First-principles data

According to PET-OMat-S+D3(BJ) (machine-learned potential), an isolated sheet of MoSSe (#156) (5L) has an energy of cleavage of 0.55 J/m2.